Calculated properties

formula & space group & case & functional & remark & specific surface energy [J/m^2] \\
\hline
AuBaGe (11$\bar{2}$0) surface & P$\bar{6}$m2, No. 187 & 11.1 Å film & BEEF-vdW & doubtful: it includes the strain energy of another functional's geometry & 0.63 \\
Sr$_{2}$SiO$_{4}$ (distrontium silicate) & Fddd, No. 70 & (010) surface plane, 12.7 Å film & rigid-ion Morse (force field) & - & 0.92 \\
MnSr$_{2}$O$_{3}$F (100) surface & P4/nmm, No. 129 & 3.8 Å film & HSE12s & not the ground state; doubtful: it includes the strain energy of another functional's geometry & 0.79 \\
HgPb$_{2}$F$_{6}$ (100) surface & Immm, No. 71 & 8.2 Å film & HISS+SOC & doubtful: it includes the strain energy of another functional's geometry & 0.18 \\
Rb2NiAs2 & Cmcm & (100) surface, 13.5 Å film & PET-MAD-S 1.6 (machine-learned potential) & - & 0.33 \\
RuWB$_{4}$ (11$\bar{2}$0) surface & P$\bar{6}$m2, No. 187 & 8.7 Å film & TM & doubtful: it includes the strain energy of another functional's geometry & 3.60 \\
V$_{3}$Ti$_{2}$Si$_{4}$ (100) surface & P2$_{1}$/c, No. 14 & 12.1 Å film & WC & doubtful: it includes the strain energy of another functional's geometry & 2.39 \\
Cs2PbZn2S4 & C2/m & (010) surface, 4.0 Å film & MACE-MPA-0 (machine-learned potential) & - & 0.23 \\
MoRuIrO6 & P3m1 & (11-20) surface, 6.9 Å film & r2SCAN+rVV10 & doubtful: it includes the strain energy of another functional's geometry & 1.79 \\
HgS (mercuric sulfide) & P4$_{2}$/mnm, No. 136 & (100) surface plane, 14.3 Å film & PBEsol & - & 0.14 \\
NaBC (11$\bar{2}$0) surface & P6$_{3}$/mmc, No. 194 & 8.4 Å film & HISS & doubtful: it includes the strain energy of another functional's geometry & 1.50 \\
InGa2Al3P6 & C2 & (100) surface, 11.7 Å film & r²SCAN & - & 0.95 \\